DFT results

When CB electrons in HfAg<sub>2</sub>F<sub>6</sub> [P-62m, no. 189] is calculated with r2SCAN+SOC, the absolute Seebeck coefficient S(T = 300 K) at doping level N = 1e+18 cm⁻³ is -417 μV K⁻¹, the absolute Seebeck coefficient S(T = 300 K) at doping level N = 1e+19 cm⁻³ is -225 μV K⁻¹ and the absolute Seebeck coefficient S(T = 300 K) at doping level N = 1e+20 cm⁻³ is -75 μV K⁻¹.